Sc2BiTe (Pbcm, no. 57), (211)-oriented surface by PBEsol => surface energy 0.9 J/m²
MgHfN2 (R-3m, no. 166) by r²SCAN => shear modulus 144 GPa, Young's modulus 347 GPa
stibnite Sb2S3, neutral vacant S site (Va_S) by r2SCAN+rVV10 => change of the net moment by a vacancy 0.00 μB
LiSc3Te4 (I4/mmm, no. 139) by r2SCAN+rVV10 => energy of formation -1.3 eV per atom
LiBaN (Pnma, no. 62) by r²SCAN => volume 19 Å³ per atom
MnIrO4 (I41md) by r2SCAN+rVV10 => largest atomic moment 2.42 μB, magnetisation 0.00 T, lead of parallel spins over the best other order -32 meV per magnetic atom
CsSbO3 (R-3, no. 148) by HSE06 => theoretical least direct gap 4.59 eV, theoretical band gap with spin-orbit coupling 4.39 eV
3R-NbSe2 by r2SCAN+rVV10 => energy of formation -1.0 eV per atom
ZnInAsTe (Cc, no. 9) by HSE06+D3 => theoretical least direct gap 1.37 eV, theoretical band gap with spin-orbit coupling 1.18 eV, density 5.79 g/cm³, energy above competing phases 35 meV/atom
antiperovskite Ti3InC by r²SCAN => density 5.93 g/cm³, energy above competing phases -10 meV/atom, cohesive energy 5.46 eV/atom, states at Fermi level 0.63 per eV per atom
K2SiN2 (Ibam, no. 72) by r²SCAN => bulk modulus 47 GPa
ScOsGe (P-62m, no. 189) by r²SCAN => energy of formation -0.7 eV per atom
akimotoite (MgSiO3) (R-3), (10-11) surface by r²SCAN => surface energy 1.3 J/m²
SrLaNi8B2 (P6/mmm, no. 191), (10-11)-oriented surface, NSP calculation by r²SCAN => surface energy 1.7 J/m²
In7V8SbO28 (C2, no. 5) by r2SCAN+U (remark: the magnetic order is undecided) => net moment 0.0 μB per atom
Fe2Co5 (C2/m, no. 12) by r²SCAN => elongation of the equilibrium shape 1.01, flatness of the equilibrium shape 1.025, mean surface energy of the equilibrium shape 2.63 J/m², formation energy of a 5 nm particle 0.119 eV per atom, sphericity of the equilibrium shape 0.94